Computed values

crystal & system & method & remark & result \\
\hline
amorphous ternary oxide containing indium and zinc in a mole ratio of 1 to 2 & Zn atom (neighbours O at 1.90, 1.90, 2.00 and 2.05 Å; nearest metal Zn at 2.54 Å; 3.83 Å from the defect) at interstitial H (charge 0; as H on metal; nearest metals Zn at 2.2 Å, In at 2.5 Å, In at 2.6 Å, In at 2.9 Å and Zn at 3.0 Å) & LAK on r²SCAN geometries & a learned potential made the glass; the structure isn't a minimum in HSE06; this form is never the stable one in HSE06 & net s spin on the atom (in its PAW sphere) 0.002 electrons; net p spin on the atom (in its PAW sphere) 0.003 electrons; net d spin on the atom (in its PAW sphere) 0.003 electrons \\
amorphous ternary oxide containing gallium and zinc in a mole ratio of 1 to 1 & O atom (neighbours Ga at 1.82 Å (which has 3 O), Ga at 1.83 Å (4 O), Zn at 1.96 Å (4 O); 3.1 Å from the defect) at an O vacancy (charge +1; the missing O was bonded to 2 Ga and 1 Zn; nearest metals Ga at 1.9 Å, Ga at 1.9 Å, Ga at 3.5 Å, Ga at 3.6 Å and Zn at 3.6 Å) & DFT-r2SCAN & a learned potential made the glass; the structure isn't a minimum in HSE06; this form is never the stable one in HSE06 & net s spin on the atom (in its PAW sphere) 0.004 electrons; net p spin on the atom (in its PAW sphere) 0.053 electrons \\
amorphous In-Ga oxide (In:Ga = 1:5) & O atom (neighbours Ga at 1.87 Å (which has 4 O), Ga at 2.00 Å (4 O), In at 2.32 Å (6 O), In at 2.39 Å (5 O); 2.94 Å from the defect) at an O vacancy (charge +1; the missing O was bonded to 1 In and 2 Ga; nearest metals In at 2.0 Å, Ga at 2.0 Å, Ga at 3.1 Å, Ga at 3.1 Å and Ga at 3.5 Å) & DFT-r2SCAN & a learned potential made the glass; this form is never the stable one in HSE06 & net s spin on the atom (in its PAW sphere) 0.010 electrons; net p spin on the atom (in its PAW sphere) 0.054 electrons \\
amorphous multicomponent oxide with In, Ga and Zn cations in a mole ratio of 3:2:1 & In atom (neighbours O at 2.00, 2.12, 2.16 and 2.19 Å; nearest metal Ga at 2.83 Å; 1.94 Å from the defect) at an O vacancy (charge +1; the missing O was bonded to 3 In and 1 Ga; nearest metals Ga at 1.5 Å, In at 1.9 Å, In at 2.3 Å, In at 2.9 Å and Ga at 3.7 Å) & LAK on r²SCAN geometries & a learned potential made the glass; this form is never the stable one in HSE06 & net s spin on the atom (in its PAW sphere) 0.026 electrons; net p spin on the atom (in its PAW sphere) 0.047 electrons; net d spin on the atom (in its PAW sphere) 0.015 electrons \\
amorphous multicomponent oxide with In, Ga and Zn cations in a mole ratio of 4:1:1 & Zn atom (neighbours O at 1.90, 1.96, 2.03 and 2.16 Å; nearest metal Zn at 3.04 Å; 4.82 Å from the defect) at an O vacancy (charge +1; the missing O was bonded to 2 In and 1 Ga; nearest metals In at 1.5 Å, Ga at 2.6 Å, In at 2.7 Å, Zn at 3.2 Å and In at 4.7 Å) & LAK on r²SCAN geometries & a learned potential made the glass; this form is never the stable one in HSE06 & net s spin on the atom (in its PAW sphere) 0.003 electrons; net p spin on the atom (in its PAW sphere) 0.002 electrons; net d spin on the atom (in its PAW sphere) 0.000 electrons \\
amorphous multicomponent oxide with In, Ga and Zn cations in a mole ratio of 5:1:6 & In atom (neighbours O at 2.05, 2.08, 2.12, 2.25 and 2.47 Å; nearest metal Zn at 2.94 Å; 6.4 Å from the defect) at an O vacancy holding one H (charge 0; as H on metal; the missing O was bonded to 3 In and 1 Zn; nearest metals Zn at 1.9 Å, In at 2.5 Å, Zn at 2.6 Å, In at 2.6 Å and In at 2.8 Å) & HSE06 on r²SCAN geometries & a learned potential made the glass; the structure isn't a minimum in HSE06; it may ionize in a larger cell; this form is never the stable one in HSE06 & net s spin on the atom (in its PAW sphere) 0.005 electrons; net p spin on the atom (in its PAW sphere) 0.000 electrons; net d spin on the atom (in its PAW sphere) 0.000 electrons \\
amorphous ternary oxide containing gallium and zinc in a mole ratio of 2 to 1 & Ga atom (neighbours O at 1.82, 1.95, 1.96, 2.01 and 2.10 Å; nearest metal Ga at 3.00 Å; 5.12 Å from the defect) at an O vacancy (charge +1; the missing O was bonded to 3 Ga; nearest metals Ga at 1.7 Å, Ga at 2.4 Å, Zn at 3.3 Å, Zn at 3.4 Å and Ga at 3.5 Å) & LAK on r²SCAN geometries & a learned potential made the glass; this form is never the stable one in HSE06 & net s spin on the atom (in its PAW sphere) 0.001 electrons; net p spin on the atom (in its PAW sphere) 0.001 electrons; net d spin on the atom (in its PAW sphere) 0.000 electrons \\
amorphous Ga-Zn oxide (Ga:Zn = 5:1) & Ga atom (neighbours O at 1.81, 1.87, 1.90 and 1.92 Å; nearest metal Ga at 3.08 Å; 4.01 Å from the defect) at an O vacancy (charge +1; the missing O was bonded to 3 Ga; nearest metals Ga at 1.8 Å, Ga at 1.9 Å, Ga at 2.9 Å, Zn at 3.7 Å and Ga at 3.7 Å) & DFT-r2SCAN & a learned potential made the glass; this form is never the stable one in HSE06 & net s spin on the atom (in its PAW sphere) 0.013 electrons; net p spin on the atom (in its PAW sphere) 0.010 electrons; net d spin on the atom (in its PAW sphere) 0.000 electrons \\
amorphous ternary oxide containing indium and gallium in a mole ratio of 1 to 1 & In atom (neighbours O at 2.03, 2.08, 2.09, 2.20 and 2.30 Å; nearest metal Ga at 3.22 Å; 5.12 Å from the defect) at an O vacancy (charge +1; the missing O was bonded to 3 Ga; nearest metals Ga at 1.8 Å, Ga at 2.0 Å, Ga at 2.5 Å, In at 3.4 Å and Ga at 3.9 Å) & DFT-r2SCAN & a learned potential made the glass; it may ionize in a larger cell; this form is never the stable one in HSE06 & net s spin on the atom (in its PAW sphere) 0.009 electrons; net p spin on the atom (in its PAW sphere) 0.003 electrons; net d spin on the atom (in its PAW sphere) 0.001 electrons \\
amorphous multicomponent oxide with In, Ga and Zn cations in a mole ratio of 1:1:4 & Zn atom (neighbours O at 1.93, 1.95 and 1.99 Å; nearest metal Zn at 2.89 Å; 1.93 Å from the defect) at an O vacancy (charge +1; the missing O was bonded to 4 Zn; nearest metals Zn at 1.8 Å, Zn at 1.9 Å, Zn at 2.0 Å, Zn at 2.3 Å and Ga at 3.5 Å) & HSE06 on r²SCAN geometries & a learned potential made the glass; this form is never the stable one in HSE06 & net s spin on the atom (in its PAW sphere) 0.023 electrons; net p spin on the atom (in its PAW sphere) 0.036 electrons; net d spin on the atom (in its PAW sphere) 0.008 electrons \\
amorphous ternary oxide containing indium and gallium in a mole ratio of 2 to 1 & In atom (neighbours O at 2.11, 2.13, 2.13 and 2.19 Å; nearest metal In at 3.25 Å; 2.06 Å from the defect) with the most spin in its sphere at an O vacancy (charge +1; the missing O was bonded to 4 In; nearest metals In at 2.1 Å, In at 2.1 Å, In at 2.4 Å, In at 2.4 Å and Ga at 3.8 Å) & LAK on r²SCAN geometries & a learned potential made the glass; it may ionize in a larger cell & net s spin on the atom (in its PAW sphere) 0.061 electrons; net p spin on the atom (in its PAW sphere) 0.047 electrons; net d spin on the atom (in its PAW sphere) 0.009 electrons \\
amorphous InGaZnO$_{4}$ & In atom (neighbours O at 2.08, 2.09, 2.14, 2.25, 2.30 and 2.47 Å; nearest metal Zn at 3.19 Å; 5.2 Å from the defect) at an O vacancy (charge +1; the missing O was bonded to 2 In, 1 Ga and 1 Zn; nearest metals Ga at 1.7 Å, In at 2.4 Å, Zn at 2.6 Å, In at 2.8 Å and Zn at 3.2 Å) & LAK on r²SCAN geometries & a learned potential made the glass; this form is never the stable one in HSE06 & net s spin on the atom (in its PAW sphere) 0.002 electrons; net p spin on the atom (in its PAW sphere) 0.001 electrons; net d spin on the atom (in its PAW sphere) 0.000 electrons \\